DFT results

According to r²SCAN, Cl substituting for Ti at the (101) twin boundary in C54 TiSi2 (substituting on the most open Ti site, one solute atom per 0.80 nm², with a the shortest axis and c the longest) (remark: not checked against measurements; the solute relaxes over 1 Å off that site) has an E_seg vs. substitutional solute in bulk TiSi2 (E_seg < 0: segregation favored) of -0.29 eV.

At the r²SCAN level, Si substituting for Ti at the metastable form of the coincidence interface of C54 TiSi2(001) with N-terminated TiN(111) (substituting for Ti 1.1 Å from the interface plane, one antisite atom per 1.38 nm², matched at 7:19 surface cells, rotated by 4.2°, TiN strained by -3.1% and -3.6%, with a the shortest axis and c the longest) (remark: not checked against measurements; an idealized interface, with no sites tried inside the TiN; the clean interface may be only metastable) shows an E_seg vs. substitutional solute in bulk TiSi2 (E_seg < 0: segregation favored) of -2.24 eV.

According to rev-vdW-DF2, S substituting for Si at the coincidence interface of C54 TiSi2(001) with two sheets of graphene (one solute atom per 0.59 nm², matched at 1:4 surface cells, rotated by 0.1°, graphene strained by -2.8% and -3.4%, with a the shortest axis and c the longest) (remark: not checked against measurements; an idealized interface, with no sites tried inside the graphene) has a segregation energy at the most stable site, relative to a substitutional site in bulk TiSi2 (negative = favorable segregation) of -1.42 eV.